Calculated properties

When an O atom (bonded to 1 In and 3 Zn; 2.82 Å from the defect) at interstitial H (charge +1; as a hydroxyl; nearest metals In at 2.6 Å, In at 2.7 Å, Zn at 2.7 Å, Zn at 2.8 Å and Zn at 3.0 Å) in In-Ga-Zn oxide (amorphous, 2:1:2 metal atomic ratio) is calculated with DFT-r2SCAN (remark: not checked against measurements; a learned potential made the glass; without the cell's charged background, about 0.2 eV higher per unit of positive charge; with the core hole its sign may differ), the O 1s binding energy shift in the initial-state approximation, relative to the O mean in the pristine film is -0.12 eV and the initial-state O 1s core-level binding energy shift relative to the same atom in the defect-free structure is -0.03 eV.
We ran DFT-r2SCAN on an O atom (bonded to 1 In, 2 Ga and 1 Zn; to 1 In and 2 Ga without the defect; 2.80 Å from the defect) at an O vacancy holding one H (charge +1; as H on metal; the missing O was bonded to 2 Ga and 2 Zn; nearest metals Zn at 1.6 Å, Zn at 2.2 Å, Ga at 2.3 Å, Ga at 2.6 Å and Ga at 3.5 Å) in amorphous InGaZnO4 (cooled at 3 K/ps) (remark: not checked against measurements; a learned potential made the glass; without the cell's charged background, about 0.2 eV higher per unit of positive charge; with the core hole its sign may differ) and found that its O 1s binding energy shift in the initial-state approximation, relative to the O mean in the pristine film is -0.15 eV and its initial-state O 1s core-level binding energy shift relative to the same atom in the defect-free structure is 0.18 eV.
When an O atom (bonded to 3 In; 2.64 Å from the defect) at an O vacancy holding one H (charge +1; as H on metal; the missing O was bonded to 1 In and 2 Ga; nearest metals Ga at 1.8 Å, In at 2.3 Å, Ga at 2.7 Å, In at 3.6 Å and In at 3.6 Å) in In-Ga-Zn oxide (amorphous, 4:1:1 metal atomic ratio) is calculated with DFT-r2SCAN (remark: not checked against measurements; a learned potential made the glass; without the cell's charged background, about 0.2 eV higher per unit of positive charge; with the core hole its sign may differ), the O 1s binding energy shift in the initial-state approximation, relative to the O mean in the pristine film is 0.15 eV and the initial-state O 1s core-level binding energy shift relative to the same atom in the defect-free structure is 0.00 eV.
We ran DFT-r2SCAN on an O atom (neighbours Ga at 1.82 Å (which has 4 O), Ga at 1.85 Å (4 O), Zn at 2.05 Å (5 O)) in amorphous Ga-Zn oxide (Ga:Zn = 5:1) (defect-free, quenched sample 2) (remark: not checked against measurements; a learned potential made the glass) and found that its O 1s binding energy shift in the initial-state approximation, relative to the O mean in the pristine film is -0.07 eV.
When an O atom (bonded to 4 In; 3.69 Å from the defect) at interstitial H (charge -1; as a hydroxyl; nearest metals In at 2.9 Å, In at 2.9 Å, In at 2.9 Å, In at 3.0 Å and In at 3.0 Å) in amorphous In2O3 is calculated with DFT-r2SCAN (remark: not checked against measurements; a learned potential made the glass; it may ionize in a larger cell; metals trap two of the electrons, and in HSE06 such forms are almost never as stable as charge +1; includes a lasting rearrangement of the glass; without the cell's charged background, about 0.2 eV higher per unit of positive charge; with the core hole its sign may differ), the O 1s binding energy shift in the initial-state approximation, relative to the O mean in the pristine film is 0.38 eV and the initial-state O 1s core-level binding energy shift relative to the same atom in the defect-free structure is 0.23 eV.
We ran DFT-r2SCAN on an O atom (bonded to 1 Ga and 3 Zn; 2.67 Å from the defect) at an O vacancy holding two H (charge +2; as one H on metal and a hydroxyl; the missing O was bonded to 4 Zn; nearest metals Zn at 2.1 Å, Zn at 2.2 Å, Zn at 2.3 Å, Zn at 2.8 Å and Zn at 3.7 Å) in amorphous ternary oxide containing gallium and zinc in a mole ratio of 1 to 5 (remark: not checked against measurements; a learned potential made the glass; without the cell's charged background, about 0.2 eV higher per unit of positive charge; with the core hole its sign may differ) and found that its O 1s binding energy shift in the initial-state approximation, relative to the O mean in the pristine film is 0.94 eV and its initial-state O 1s core-level binding energy shift relative to the same atom in the defect-free structure is 0.40 eV.
We ran DFT-r2SCAN on an O atom (bonded to 1 In and 3 Zn; 3.16 Å from the defect) at an O vacancy (charge +2; the missing O was bonded to 3 In and 1 Zn; nearest metals In at 2.4 Å, Zn at 2.5 Å, In at 2.6 Å, In at 2.6 Å and In at 3.4 Å) in In-Ga-Zn oxide (amorphous, 2:1:1 metal atomic ratio) (remark: not checked against measurements; a learned potential made the glass; without the cell's charged background, about 0.2 eV higher per unit of positive charge; with the core hole its sign may differ) and found that its O 1s binding energy shift in the initial-state approximation, relative to the O mean in the pristine film is 0.38 eV and its initial-state O 1s core-level binding energy shift relative to the same atom in the defect-free structure is -0.12 eV.
When an O atom (bonded to 1 In and 2 Ga; 2.83 Å from the defect) at an O vacancy holding one H (charge +1; as H on metal; the missing O was bonded to 1 In and 3 Ga; nearest metals Ga at 1.8 Å, In at 2.0 Å, Ga at 2.5 Å, Ga at 2.7 Å and Ga at 3.0 Å) in amorphous ternary oxide containing indium and gallium in a mole ratio of 1 to 1 is calculated with DFT-r2SCAN (remark: not checked against measurements; a learned potential made the glass; without the cell's charged background, about 0.2 eV higher per unit of positive charge; with the core hole its sign may differ), the O 1s binding energy shift in the initial-state approximation, relative to the O mean in the pristine film is 0.33 eV and the initial-state O 1s core-level binding energy shift relative to the same atom in the defect-free structure is 0.12 eV.
We ran DFT-r2SCAN on an O atom (bonded to 3 Ga; 2.31 Å from the defect) at an O vacancy holding one H (charge -1; as H on metal; the missing O was bonded to 4 Ga; nearest metals Ga at 1.7 Å, Ga at 2.0 Å, Ga at 2.2 Å, Ga at 2.2 Å and Ga at 3.3 Å) in amorphous ternary oxide containing indium and gallium in a mole ratio of 1 to 2 (remark: not checked against measurements; a learned potential made the glass; it may ionize in a larger cell; metals trap two of the electrons, and in HSE06 such forms are almost never as stable as charge +1; without the cell's charged background, about 0.2 eV higher per unit of positive charge; with the core hole its sign may differ) and found that its O 1s binding energy shift in the initial-state approximation, relative to the O mean in the pristine film is 0.36 eV and its initial-state O 1s core-level binding energy shift relative to the same atom in the defect-free structure is 0.53 eV.
We ran DFT-r2SCAN on an O atom (bonded to 1 In and 3 Zn; 2.96 Å from the defect) at an O vacancy holding one H (charge +1; as H on metal; the missing O was bonded to 1 In, 1 Ga and 2 Zn; nearest metals Ga at 1.7 Å, Zn at 2.1 Å, In at 2.5 Å, Zn at 2.8 Å and Zn at 3.5 Å) in In-Ga-Zn oxide (amorphous, 4:2:3 metal atomic ratio) (remark: not checked against measurements; a learned potential made the glass; without the cell's charged background, about 0.2 eV higher per unit of positive charge; with the core hole its sign may differ) and found that its O 1s binding energy shift in the initial-state approximation, relative to the O mean in the pristine film is -0.13 eV and its initial-state O 1s core-level binding energy shift relative to the same atom in the defect-free structure is 0.28 eV.
When an O atom (bonded to 1 In and 2 Zn; to 1 In and 4 Zn without the defect; 3.76 Å from the defect) at interstitial H (charge +1; as a hydroxyl; nearest metals Zn at 2.3 Å, Zn at 2.4 Å, Zn at 2.4 Å, Zn at 2.6 Å and Zn at 2.6 Å) in amorphous ternary oxide containing indium and zinc in a mole ratio of 1 to 3 is calculated with DFT-r2SCAN (remark: not checked against measurements; a learned potential made the glass; without the cell's charged background, about 0.2 eV higher per unit of positive charge; with the core hole its sign may differ), the O 1s binding energy shift in the initial-state approximation, relative to the O mean in the pristine film is 0.12 eV and the initial-state O 1s core-level binding energy shift relative to the same atom in the defect-free structure is 0.16 eV.
We ran DFT-r2SCAN on an O atom (neighbours Ga at 1.83 Å (which has 4 O), Ga at 1.92 Å (5 O), Ga at 1.93 Å (4 O)) in amorphous Ga2O3 (defect-free, quenched sample 2) (remark: not checked against measurements; a learned potential made the glass) and found that its O 1s binding energy shift in the initial-state approximation, relative to the O mean in the pristine film is 0.19 eV.